Calculated properties

Crystal; Symmetry; Functional; R(450 nm) [%]; R(550 nm) [%]; R(633 nm) [%]; R(650 nm) [%]
Ca2Pd3AgAl4; P-4m2; r²SCAN; 66; 71; 75; 77